Computed values

We ran r²SCAN+rVV10 on monoclinic KSbSe2 (No. 15) and found that its hole mass in the heaviest direction is 2.06 mₑ, its holes' distance to the next band at their edge is 0.44 eV, its electrons' least distance to the next band, among the states near their edge is 0.00 eV, its holes' least distance to the next band, among the states near their edge is 0.35 eV and its greatest mass of either carrier in any direction is 2.83 mₑ.
When alpha-cesium lead iodide is calculated with r²SCAN+rVV10, the hole mass in the heaviest direction is 0.15 mₑ, the holes' distance to the next band at their edge is 1.09 eV, the electrons' least distance to the next band, among the states near their edge is 0.00 eV and the holes' least distance to the next band, among the states near their edge is 0.99 eV.